| Compound | Symmetry | System | Functional | Remark | Result |
|---|---|---|---|---|---|
| RhSbTe | P2_13 | - | r²SCAN | signs depend on the cell's orientation | piezoelectric strain coefficient (d14) 3.1 pC/N |
| ordered Mg0.5Zn0.5S | P-4m2 | - | r²SCAN | - | vibrational free energy (50 K) 43 meV/atom; vibrational free energy (100 K) 40 meV/atom; vibrational free energy (200 K) 26 meV/atom; vibrational free energy (298 K) 2 meV/atom; vibrational free energy (600 K) -111 meV/atom; vibrational free energy (1000 K) -320 meV/atom |
| Ba5Al3F19 | I4/m | - | r²SCAN | has imaginary modes; without LO-TO splitting | highest zone-center phonon 675 cm⁻¹ |
| sodium arsenide (NaAs) | P2_12_12_1 | - | r²SCAN | signs depend on the cell's orientation | piezoelectric stress coefficient (e14) 0.01 C/m²; piezoelectric stress coefficient (e25) 0.21 C/m²; piezoelectric stress coefficient (e36) -0.24 C/m² |
| half-Heusler BiNiZr | - | - | r²SCAN | - | rms displacement along one axis at 0 K (Zr) 0.040 Å; rms displacement along one axis at 0 K (Ni) 0.046 Å; rms displacement along one axis at 0 K (Bi) 0.031 Å |
| Rb2ZrF6 | P-3m1 | - | r²SCAN | - | rms displacement along one axis at 298 K (Rb) 0.142 Å; rms displacement along one axis at 298 K (Zr) 0.111 Å; rms displacement along one axis at 298 K (F) 0.171 Å |
| ordered Ba0.5Ca0.5MgGe | P-3m1 | - | r²SCAN | - | rms displacement along one axis at 298 K (Ba) 0.116 Å; rms displacement along one axis at 298 K (Ca) 0.126 Å; rms displacement along one axis at 298 K (Mg) 0.140 Å; rms displacement along one axis at 298 K (Ge) 0.106 Å |
| HfBaOS2 | P4/mmm | CB electrons | r2SCAN + spin-orbit coupling | - | Seebeck coefficient at 300 K (doping 1e+18 per cm³) -392 μV/K; Seebeck coefficient at 300 K (doping 1e+19 per cm³) -203 μV/K; Seebeck coefficient at 300 K (doping 1e+20 per cm³) -65 μV/K |
| Ca2ScSbO6 | P21/c | at 600 K | r²SCAN | - | cubic forces at classical thermal displacements percent of harmonic 21; four phonon percent of heat carrying phonons scattering 15; tunnelling percent of conductivity 22 |
| palladium iridium fluoride (PdIrF6) | R-3 | - | r2SCAN and HSE06 | - | strongest infrared line 548 cm-1; strongest infrared line's intensity 1153 km/mol; total infrared intensity 2127 km/mol; highest polar longitudinal frequency 640 cm-1 |
| lutetium bismuth oxide (LuBiO3) | R3c | - | r²SCAN | - | powder d 9.44 pm/V; largest d with pump and harmonic polarised alike 12.9 pm/V; Miller ratio 0.148 pm/V |
| strontium indium tantalum oxide (Sr2InTaO6) | C2/m | - | r²SCAN | - | electronic permittivity 4.11; ionic permittivity 20.3; refractive index 2.03; birefringence 0.017; reflectance below the gap 0.115; electronic polarisability 16.3 Å³ per formula unit |